Computed values

We ran DFT (r2SCAN) on TiMoS₂Te₂ (P-6m2) (+0.5% biaxial strain in the (0001) plane) and found that its calculated E_gap is 0.00 eV.
We ran B3LYP on YScGaN₃ (yttrium scandium gallium nitride) (P3m1) and found that its calculated E_gap is 2.38 eV.
We ran RPBE+D3 on sibirskite (CaHBO₃) (-2% biaxial strain in the (001) plane) and found that its calculated E_gap is 5.30 eV.
When SrSc₂ZrO₆ (strontium scandium zirconium oxide) (R32) is calculated with DFT (r2SCAN), the calculated E_gap is 3.67 eV.